{"compound": "C₆H₁₀F₆N₂Si", "space_group": "#13", "system": "at 8 gigapascals", "method": "LDA", "hole eff. mass (directional harmonic avg.) [m0]": 2.745}
{"compound": "Ca4 Cl1 P1 S2", "space_group": "#139", "method": "OFR2", "hole eff. mass (directional harmonic avg.) [m0]": 0.600}
{"compound": "Br1 C1 N1", "space_group": "#59", "method": "r2SCAN+D3(BJ)", "remark": "doubtful", "hole eff. mass (directional harmonic avg.) [m0]": 1.928}
{"compound": "Cs1 Pd1 Rb1 Si2", "space_group": "#156", "method": "r²SCAN", "hole eff. mass (directional harmonic avg.) [m0]": 0.607, "Voigt–Reuss–Hill shear modulus [GPa]": 7.86, "E_Hill [GPa]": 20.74, "c11 [GPa]": 18.63, "c12 [GPa]": 10.39}
{"compound": "C₄H₄N₈", "space_group": "#14", "system": "at 1.5 gigapascals", "method": "BEEF-vdW", "remark": "doubtful", "hole eff. mass (directional harmonic avg.) [m0]": 4.051}
{"compound": "BeCd4S5", "space_group": "I-4", "system": "+2.25% biaxial strain in the (001) plane", "method": "r²SCAN", "hole eff. mass (directional harmonic avg.) [m0]": 0.418, "elastic strain energy [meV per atom]": 4.139, "average of the two in-plane principal stresses (tension taken as positive) [GPa]": 1.365}
{"compound": "Br1 H1 I1 Lu1", "space_group": "#164", "method": "MS-B86bl", "hole eff. mass (directional harmonic avg.) [m0]": 0.969}
{"compound": "krypton (Kr)", "space_group": "#194", "system": "-1% [1-100] uniaxial strain", "method": "r2SCAN+D3(BJ)", "remark": "doubtful: two programs disagree under rVV10", "hole eff. mass (directional harmonic avg.) [m0]": 2.239}
{"compound": "Ca1 Hf1 O6 Pb2", "space_group": "#216", "method": "BEEF-vdW", "remark": "doubtful", "hole eff. mass (directional harmonic avg.) [m0]": 1.526}
{"compound": "Cs1 Nb1 O4 Rb2", "space_group": "#121", "system": "sheared by +1.5% between the [001] and [100] axes", "method": "r²SCAN", "remark": "doubtful", "hole eff. mass (directional harmonic avg.) [m0]": 2.972}
{"compound": "ordered Si₀.₅Ge₀.₅C", "space_group": "#156", "system": "at 4 gigapascals", "method": "MS0", "hole eff. mass (directional harmonic avg.) [m0]": 0.556}
{"compound": "F4 H1 Li5", "space_group": "#166", "system": "(0001) in-plane biaxial strain of +1.5%", "method": "mBJ", "hole eff. mass (directional harmonic avg.) [m0]": 2.916}
{"compound": "rock-salt CaO", "space_group": "Fm-3m", "method": "PBEsol", "hole eff. mass (directional harmonic avg.) [m0]": 0.816}
{"compound": "Cs5AgAs2", "space_group": "R-3m", "method": "r²SCAN", "hole eff. mass (directional harmonic avg.) [m0]": 0.856, "Voigt–Reuss–Hill shear modulus [GPa]": 5.78, "E_Hill [GPa]": 15.50, "c11 [GPa]": 28.30, "c12 [GPa]": 14.62}
{"compound": "Tl2SnH5F", "space_group": "I4mm", "method": "PBEsol", "remark": "doubtful", "hole eff. mass (directional harmonic avg.) [m0]": 0.824}
{"compound": "Mg3 Pb3 S1 Se5", "space_group": "#156", "method": "r²SCAN", "hole eff. mass (directional harmonic avg.) [m0]": 0.280}